Computed values

| formula | space group | case | method | remark | heat of formation [eV/atom] |
|---|---|---|---|---|---|
| Fe2As2N3Br3 | P1, No. 1 | - | HSE06 | doubtful: it includes the strain energy of another functional's geometry | 0.04 |
| MoPt5Cu4 | P4/mmm | - | PBEsol | - | -0.19 |
| PbZnS2 | P4/mmm, No. 123 | - | SOGGA | - | -0.32 |
| Ag8SiGe3S12 | P1, No. 1 | - | SevenNet-l3i5+D3(BJ) (machine-learned potential) | - | -0.31 |
| Al2SnSe | I-42d, No. 122 | - | r²SCAN | - | -0.30 |
| InSbS3Se | P1, No. 1 | - | PBEsol | doubtful: it relaxed to a cell whose proportions differ from the given one's by over 8% | -0.20 |
| Mg4CuSe5 | Immm, No. 71 | - | MACE-MPA-0 (machine-learned potential) | - | -0.96 |
| SrMgZn2Ga2 | P-3m1, No. 164 | - | PBEsol | - | -0.30 |
| In4Ga2P3As3 | P-4m2 | - | LAK | doubtful: it includes the strain energy of another functional's geometry | -0.44 |
| Rb2Ag2HfSe4 | C222, No. 21 | - | PBEsol | - | -0.95 |
| MgZnPt3Si | R3m, No. 160 | - | PET-OMAD-S (machine-learned potential) | - | -0.64 |
| MgWMn2B4 | Pmmm | - | PBEsol | - | -0.33 |
| Pb3Cd2S3Te2 | R3m, No. 160 | - | PBEsol | - | -0.42 |
| LaRhSiP | P4/nmm, No. 129 | - | TM | - | -1.23 |
| Co3Al2 | P4/mmm, No. 123 | - | r²SCAN | - | -0.44 |
| As2SSe2 | C2/m, No. 12 | - | vdW-DF-cx | - | -0.18 |
| SrLaO4 | C2/m, No. 12 | ordered, space group C2/m, 64% unlike pairs | SevenNet-l3i5 (machine-learned potential) | - | -2.35 |
| Zr4Ta4SiGe3 | Pm, No. 6 | - | PBEsol | - | -0.72 |
| Fe3PtNi4 | Pmmm, No. 47 | - | PBEsol | - | -0.05 |
| Tl2MgFCl3 | Immm | - | HSE06 | - | -1.79 |
| MgAg2SiTeSe3 | Cc, No. 9 | - | r²SCAN | - | -0.38 |
| PdPt6Sn4 | P3m1, No. 156 | - | PBEsol | - | -0.38 |
| In2GaPAs2 | Pm, No. 6 | - | PBEsol | - | -0.21 |
| Fe4Pt3Ni | C2/m, No. 12 | - | PBEsol | - | -0.16 |